DFT results

Al2B4N5As [Cm], neutral Al vacancy (site 2 of 2), 24-atom cell
functional: HSE06
calculated energy of the lowest unoccupied state relative to the highest occupied state: 0.000 eV

cesium trifluoromethoxide (CsCOF3) [P21/c], Al_C center, dopant: Al, 12.5%
functional: HSE12
calculated energy of the lowest unoccupied state relative to the highest occupied state: 4.075 eV
total spin moment per cell: 1 Bohr magnetons
highest spin moment of any atom: 0.741 Bohr magnetons

chromium disilicide (CrSi2) [Fddd], neutral Si_Cr center, simulation box of 36 atoms
functional: sX-LDA
calculated energy of the lowest unoccupied state relative to the highest occupied state: 0.000 eV

CaSb [R3m]
functional: AM05
calculated energy of the lowest unoccupied state relative to the highest occupied state: 0.000 eV

Bi10Se3 [R-3m]
functional: HSEsol
calculated energy of the lowest unoccupied state relative to the highest occupied state: 0.000 eV

SrCaGa4O8 [Imm2], neutral F interstitial, 28-atom cell
functional: DD-RSH-CAM
calculated energy of the lowest unoccupied state relative to the highest occupied state: 5.356 eV
total spin moment per cell: 1 Bohr magnetons
highest spin moment of any atom: 0.883 Bohr magnetons

InGa3PSb3 [Amm2]
functional: rev-vdW-DF2
calculated energy of the lowest unoccupied state relative to the highest occupied state: 0.000 eV

In3Ga5P8 [Pmm2], neutral V_P center (site 4 of 6), simulation box of 32 atoms
functional: PBEsol
calculated energy of the lowest unoccupied state relative to the highest occupied state: 0.000 eV

Pb4S2SeTe [Pmm2], Bi_Te center, on 1 of 4 sublattice sites
functional: r²SCAN
calculated energy of the lowest unoccupied state relative to the highest occupied state: 0.000 eV

Cd2HgTe3 [P3m1], Se_Te center (next to 3 Cd and 1 Hg), on 1 of 12 sublattice sites
functional: PBEsol
calculated energy of the lowest unoccupied state relative to the highest occupied state: 0.000 eV

stannite Cu2HgGeS4, Pt_Cu center, on 1 of 8 sublattice sites
functional: TM
calculated energy of the lowest unoccupied state relative to the highest occupied state: 0.000 eV

AgPb2ClBr4 [C2/m], In substituting for Pb, 1 in 6
functional: DD-RSH-CAM
calculated energy of the lowest unoccupied state relative to the highest occupied state: 1.334 eV
total spin moment per cell: 1 Bohr magnetons
highest spin moment of any atom: 0.370 Bohr magnetons